DFT results

* PtP2S6 in C2, N on S's site, site 4c at 0.24 -0.0 0.76, in the growth that favours it most: r2SCAN+rVV10 with HSE06 band edges (remark: further charges may be stable) energy of formation for net charge 0 with the electron chemical potential at the VBM 3.40 eV, energy of formation for net charge -1 with the electron chemical potential at the VBM 4.41 eV
* CdSb2F12 in P-1: r2SCAN+rVV10 monolayer electron affinity 6.04 eV, monolayer thickness between outermost atomic centers 7.53 Å, interlayer spacing in the crystal 8.22 Å, nearest atom-pair distance across the interlayer gap 2.81 Å